Calculated properties

IrP<sub>2</sub> in Pbca, #61, wavelength: 630, thickness: 600, diameter: 10, bias: 0.5, gap: HSE06, bands: semilocal; HSE06, with r2SCAN's spin-orbit correction; theoretical band gap in the photodiode 1.52 eV